First-principles data

Calculations on Sn on C's site in 4H-SiC (P63mc) (4H polytype, hexagonal (h) C site, neutral, 1e20 defects/cm³, averaged over directions) with HSE06 (partly with r²SCAN force constants) + T-matrix and Boltzmann transport (remark: the same calculation in r2SCAN missed its lab check; from a small supercell, whose images affect the defect strongly) yield a lattice thermal conductivity at 300 K (free paths limited by boundaries to 20 nm) of 24.3 W/(m K), a lattice thermal conductivity at 300 K (free paths limited by boundaries to 100 nm) of 49.5 W/(m K) and a lattice thermal conductivity at 300 K (free paths limited by boundaries to 1000 nm) of 78.4 W/(m K).

With HSE06 (partly with r²SCAN force constants) + T-matrix and Boltzmann transport, we obtain for vanadium at the Sn position in tetragonal rutile SnO2 (direction-averaged, defect charge +1, carrier-phonon scattering not included) (remark: the same calculation in r2SCAN missed its lab check on dopants that give free carriers; the defect's scattering is probably a little low; the change in the bonds probably reaches beyond the atoms calculated; rough, as an atom is too loosely held to be harmonic) a lattice thermal conductivity at 300 K (1e17 defects/cm³) of 47.7 W/(m K), a lattice thermal conductivity at 300 K (1e18 defects/cm³) of 47.5 W/(m K), a lattice thermal conductivity at 300 K (1e19 defects/cm³) of 46.0 W/(m K), a lattice thermal conductivity at 300 K (1e20 defects/cm³) of 36.6 W/(m K) and a lattice thermal conductivity at 300 K (1e21 defects/cm³) of 17.3 W/(m K).

With PBEsol (partly with r²SCAN force constants) + T-matrix and Boltzmann transport, we obtain for Cr at the Si position in beta-Si3N4 (P6_3/m) (uncharged, 2 unpaired electrons per defect, mean over crystal directions) (remark: the same calculation in r2SCAN missed its lab check; leaves out scattering by the defect's spin or reorientation; this method makes the pure crystal's conductivity far too high) a lattice thermal conductivity at 300 K (1e17 defects/cm³) of 163 W/(m K), a lattice thermal conductivity at 300 K (1e18 defects/cm³) of 160 W/(m K), a lattice thermal conductivity at 300 K (1e19 defects/cm³) of 143 W/(m K), a lattice thermal conductivity at 300 K (1e20 defects/cm³) of 86.3 W/(m K) and a lattice thermal conductivity at 300 K (1e21 defects/cm³) of 35.3 W/(m K).

With r²SCAN + T-matrix and Boltzmann transport, we obtain for W at the Al position in aluminum nitride AlN (isotropic average, +1 charge state, 2 unpaired spins, electron-phonon scattering not included) (remark: this method missed its lab check on dopants that give free carriers; the defect's scattering is probably a little low; leaves out scattering by the defect's spin or reorientation) a lattice thermal conductivity at 300 K (1e17 defects/cm³) of 341 W/(m K), a lattice thermal conductivity at 300 K (1e18 defects/cm³) of 317 W/(m K), a lattice thermal conductivity at 300 K (1e19 defects/cm³) of 239 W/(m K), a lattice thermal conductivity at 300 K (1e20 defects/cm³) of 108 W/(m K) and a lattice thermal conductivity at 300 K (1e21 defects/cm³) of 26.8 W/(m K).

Calculations on interstitial Zn in cubic BAs (q = +2, without phonon-carrier scattering) with HSE06 (partly with r²SCAN force constants) + T-matrix and Boltzmann transport (remark: the same calculation in r2SCAN missed its lab check on dopants that give free carriers) yield a lattice thermal conductivity at 300 K (1e17 defects/cm³) of 1570 W/(m K), a lattice thermal conductivity at 300 K (1e18 defects/cm³) of 1220 W/(m K), a lattice thermal conductivity at 300 K (1e19 defects/cm³) of 474 W/(m K), a lattice thermal conductivity at 300 K (1e20 defects/cm³) of 137 W/(m K) and a lattice thermal conductivity at 300 K (1e21 defects/cm³) of 55.3 W/(m K).

With r²SCAN + T-matrix and Boltzmann transport, we obtain for Hf at the Ga position in zinc indium gallium oxide ZnInGaO4 (R3m) (ordered cell, q = +1, no phonon-electron scattering, n_def = 1e20 cm⁻³, isotropic average) (remark: this method missed its lab check on dopants that give free carriers; the defect's scattering is probably a little low; the real, disordered material conducts heat much less well) a lattice thermal conductivity at 300 K (with only the defect's force-constant change) of 23.9 W/(m K).

With PBEsol (partly with r²SCAN force constants) + T-matrix and Boltzmann transport, we obtain for C at the Mg position in magnesium oxide MgO (charge state +2, off-center C, free-carrier scattering neglected, defect concentration 1×10²⁰ cm⁻³) (remark: the same calculation in r2SCAN missed its lab check on dopants that give free carriers; the defect's scattering is probably a little low) a lattice thermal conductivity at 300 K (free paths limited by boundaries to 20 nm) of 14.3 W/(m K), a lattice thermal conductivity at 300 K (free paths limited by boundaries to 100 nm) of 21.0 W/(m K) and a lattice thermal conductivity at 300 K (free paths limited by boundaries to 1000 nm) of 27.9 W/(m K).

With r²SCAN + T-matrix and Boltzmann transport, we obtain for Ti at the Ga position in gallium nitride GaN (q = +1, defect density 1×10²⁰ cm⁻³, without phonon-carrier scattering) (remark: this method missed its lab check on dopants that give free carriers; the defect's scattering is probably a little low) a lattice thermal conductivity at 300 K (perpendicular to c) of 181 W/(m K) and a lattice thermal conductivity at 300 K (along c) of 177 W/(m K).